- γ-Si3N4 [Fd-3m, no. 227]: r2SCAN+D3(BJ) (remark: doubtful: it includes the strain energy of another functional's geometry) E − E(P63/m) 134.6 meV atom⁻¹